* L12 TiZn3 [Pm-3m], (111) surface, 17.8 Å film: optB86b-vdW (remark: doubtful: it includes the strain energy of another functional's geometry) surface energy per unit area 1.7 J m⁻²
* Ge2NiPt [Pmc21], (010)-oriented surface, 12.1-Å-thick slab: r2SCAN+rVV10 (remark: doubtful: it includes the strain energy of another functional's geometry) surface energy per unit area 2.0 J m⁻²
* L10 AuAg [P4/mmm], (101) surface, 12.0 Å film: PBE surface energy per unit area 0.7 J m⁻²
* Cd2MgSe3 [I-4m2], (100)-oriented surface, 6.4-Å-thick slab: LDA (remark: doubtful: it includes the strain energy of another functional's geometry) surface energy per unit area 0.5 J m⁻²
* AlN [Fm-3m], (001) surface, 4.0 Å film: PBEsol surface energy per unit area 1.5 J m⁻²
* Pb2SSe [P4/nmm], (100)-oriented surface, 4.3-Å-thick slab: PBEsol surface energy per unit area 0.3 J m⁻²
* fcc copper, (111)-oriented surface, 8.2-Å-thick slab: PBEsol surface energy per unit area 1.7 J m⁻²; vs experimental value: Cu (fcc, Fm-3m): mean surface energy 1.75 J/m²
* CsCl-type iron monoaluminide, (110)-oriented surface, 10.1-Å-thick slab: PET-OMat-S (machine-learned potential) surface energy per unit area 1.9 J m⁻²
* HfGeTe4 [Cmc21], (110) surface, 3.8 Å film: PBE surface energy per unit area 0.3 J m⁻²
* C2MoTi [P-6m2], (11-20)-oriented surface, 5.4-Å-thick slab: r2SCAN (remark: doubtful: the cells may differ in a second way, such as a distortion that only some of them made, so their differences needn't come from the stated change) surface energy per unit area 2.4 J m⁻²
* MoNTi [I-4m2], (100)-oriented surface, 4.2-Å-thick slab: MACE-MPA-0 (machine-learned potential) surface energy per unit area 1.9 J m⁻²
* InGaSb2 [P3m1], (11-20) surface, 4.4 Å film: AM05 (remark: doubtful: it includes the strain energy of another functional's geometry) surface energy per unit area 0.3 J m⁻²
* SiYb [Cmcm], (001)-oriented surface, 11.5-Å-thick slab: PBEsol surface energy per unit area 1.0 J m⁻²
* CoCu3 [Pm-3m], (111)-oriented surface, 6.1-Å-thick slab: PBE (remark: doubtful: it includes the strain energy of another functional's geometry) surface energy per unit area 1.5 J m⁻²
* AuCuSn8 [C222], (010)-oriented surface, 5.8-Å-thick slab: PBEsol surface energy per unit area 0.4 J m⁻²
* AlAs3Ga2 [P3m1], (11-20)-oriented surface, 6.1-Å-thick slab: PBE surface energy per unit area 0.7 J m⁻²